{"compound": "gadolinium rhodium beryllium silicide GdRh₂BeSi", "space_group": "I4mm", "method": "DFT (r2SCAN)", "density [g/cm³]": 8.45, "energy above competing phases [meV/atom]": 0, "cohesive energy [eV/atom]": 5.59, "states at Fermi level [per eV per atom]": 0.47}